Computed values

Crystal	Space group	Method	B/G ratio	P-wave velocity VP [km/s]	Transverse sound velocity [km/s]	Mean sound velocity vm [km/s]	Debye temperature [K]	Amorphous limit of the lattice thermal conductivity [W/m·K]
Cs2Li2NpS4	C2/m	r2SCAN+rVV10	1.75	3.74	2.13	2.37	239	0.51
La2 Ni2 O5	No. 15	r2SCAN+U	3.27	5.25	2.45	2.75	351	1.0